First-principles data

1. Cl on O's site in a stack of monoclinic HfO2(010) between TiN(001) electrodes with 7.5 more O per nm², 9.6 Å from the electrode's outer plane at interface 1, in the monoclinic HfO2, at a site bonded to 3 Hf, 9.4×10¹³ per cm²: DFT (r2SCAN) (remark: one site in one model; not checked against measurements) formation energy at the metal gate Fermi level, chemical potentials from Cl2 and O2 molecules 4.60 eV